First-principles data

[r2SCAN] the Ti-terminated C49 TiSi2(010) / 4 atomic planes of hcp Ru(0001) / Ti-terminated C49 TiSi2(010) junction, listed from the bottom up, matched at 6:12:6 surface cells, strained by up to 2.4%, each crystal's close-packed rows turned from the last one's by 13° then 13° (remark: an idealized interface): net Bader charge per unit area of the lower TiSi2 = 3.9 e/nm², electrons lost per unit area by the Ru (Bader analysis, negative if gained) = -7.8 e/nm², net Bader charge per unit area of the upper TiSi2 = 3.9 e/nm²